DFT results

Within RPBE, an ordered alloy with Sb on 1 of 8 P sites in InP in F-43m (neutral In8P7Sb cell of symmetry F-43m, in shear on (111) along [11-2], other stresses relaxed) (remark: not checked against measurements; earlier instabilities weren't tested) is found to have a theoretical shear strength at the first true-stress peak of 3.69 GPa, a γ_eng at τ_peak of 31.5 % and an ideal shear strength change (τ_alloy − τ_host)/τ_host of -16.3 %.
Within RPBE, ZrN (zirconium nitride) in Fm-3m (fully relaxed (111)[1-10] shear deformation) (remark: the same calculation in r2SCAN missed its lab check) is found to have a theoretical shear strength at the first true-stress peak of 25.2 GPa.
Within DFT (PBEsol), NbN (niobium nitride) in Fm-3m (relaxed (110)[1-10] shear, constant hydrostatic P = 8 GPa, stress and strain measured from the pressurized state) (remark: not checked against measurements; in r2SCAN the structure is unstable, or nearly so, even before it's strained; earlier instabilities weren't tested) is found to have a theoretical shear strength at the first true-stress peak of 32.2 GPa and a γ_eng at τ_peak of 17.5 %.
Be (beryllium) in P63/mmc (fully relaxed (10-10)[-12-10] shear deformation) was studied in DFT (PBEsol) (remark: the same calculation in r2SCAN missed its lab check), where its theoretical shear strength at the first true-stress peak equals 14.2 GPa.